Computed values

PBEsol+D3(BJ) run on GaAlIn₄As₄Sb₂ (P1, No. 1) (remark: doubtful: it includes the strain energy of another functional's geometry) finished: energy of mixing from In2AlAs2Sb and In2GaAs2Sb in the Cm structure = 0.077 meV/atom